{"compound": "additional lanthanum atom in the amorphous Al2SiO5 matrix", "system": "in the +1 charge state, mean over the most stable site of each cell", "method": "r2SCAN", "remark": "a learned potential made the glass", "QB(La) [e]": 2.25, "total spin moment of the cell [μ_B]": 0}
{"compound": "additional lanthanum atom in the amorphous W2N matrix", "system": "atom relaxed after insertion at the largest voids, unweighted mean over sites", "method": "r2SCAN", "remark": "a learned potential made the glass", "q_Bader(La) at the energy minimum [e]": 1.68, "atoms-in-molecules (AIM) volume of La at its stable site [Å3]": 18.4, "atomic magnetic moment of La at a local energy minimum [μ_B]": 0.0, "minimum interatomic distance to La at its resting site [Å]": 2.42}
{"compound": "additional lanthanum atom in the amorphous La2O3 matrix", "system": "+3 charge state, average over supercells", "method": "r2SCAN", "remark": "a learned potential made the glass; a saddle is unconfirmed", "La Bader charge, transition-state configuration of migration [e]": 1.99, "net spin moment at the migration saddle point [μ_B]": 0, "nearest-neighbor distance of La at the transition state of migration [Å]": 2.19, "distortion energy of the amorphous matrix at the saddle point for migration [eV]": 6.69}
{"compound": "single La impurity atom in glassy SiO2 with 1 OH group to 6 Si", "system": "+1 charge state, average over supercells", "method": "r2SCAN", "remark": "the glass is a bond-switching model", "Bader charge of La at the start of migration [e]": 2.24, "net spin moment at the initial site of the migration path [μ_B]": 0, "d_min(La–X), X = any atom, migration initial state [Å]": 2.15, "lattice strain energy of the amorphous network before the migration jump [eV]": 7.69}
{"compound": "additional lanthanum atom in the amorphous Ta2N matrix", "system": "atom relaxed after insertion at the largest voids, unweighted mean over sites", "method": "r2SCAN", "remark": "a learned potential made the glass", "q_Bader(La) at the energy minimum [e]": 1.16, "atoms-in-molecules (AIM) volume of La at its stable site [Å3]": 19.3, "atomic magnetic moment of La at a local energy minimum [μ_B]": 0.0, "minimum interatomic distance to La at its resting site [Å]": 2.46}
{"compound": "Ag", "space_group": "No. 225", "system": "La_Ag at the ISF on the (111) plane", "method": "r2SCAN (VASP)", "Bader charge of La at the site nearest the fault plane [e]": 1.4, "d_min(La–Ag) at the site closest to the fault plane [Å]": 3.019, "off-site shift Δr(La) at the site closest to the fault [Å]": 0.00, "Bader charge on La in the bulk-like region far from the fault [e]": 1.4, "minimum La–Ag distance far from the fault plane [Å]": 3.016, "off-center displacement of La far from the fault [Å]": 0.00}
{"compound": "an extra La atom in amorphous ZrO2", "system": "charge +3, mean over cells", "method": "r2SCAN", "remark": "a learned potential made the glass; a saddle is unconfirmed", "La Bader charge, transition-state configuration of migration [e]": 2.11, "net spin moment at the migration saddle point [μ_B]": 0, "nearest-neighbor distance of La at the transition state of migration [Å]": 2.21, "distortion energy of the amorphous matrix at the saddle point for migration [eV]": 8.88}
{"compound": "hexagonal La2O3", "system": "F at the O position, net charge +1, on the oxygen lattice site with 6 O–La bonds of 2.73 Å", "method": "r2SCAN", "average Bader charge of 6 La atoms 2.8 Å from the defect center [e]": 2.09, "average Bader charge of 6 O atoms 3.1 Å from the defect center [e]": -1.37, "average Bader charge of 3 O atoms 3.9 Å from the defect center [e]": -1.44, "average Bader charge of 6 O atoms 5.1 Å from the defect center [e]": -1.36}
{"compound": "additional lanthanum atom in the amorphous Si2N2O matrix", "system": "in the +3 charge state, mean over the most stable site of each cell", "method": "r2SCAN", "remark": "a learned potential made the glass; the guest binds to a flaw of the glass in some cells", "QB(La) [e]": 2.17, "total spin moment of the cell [μ_B]": 0}